DFT results

L10 TiGa (ε_[001] = +2.4%, uniaxial) was studied in PBE, where its average volume per atom equals 15.9 Å³ per atom.